Computed values

We ran PBEsol on orthorhombic BeHgCdS3 [Imm2, no. 44] and found that its theoretical minimum direct energy gap is 0.915 eV.